trigonal Cu5AuI6 [#156], +2% biaxial strain in the (11-20) plane by PBEsol → cell length a 4.287 Å, c-axis length 21.64 Å, ρ 6.285 g/cc, ⟨dNN⟩ 2.612 Å, shortest bond length from Cu to its first coordination sphere 2.592 Å, first-shell Cu bond distance (max.) 2.618 Å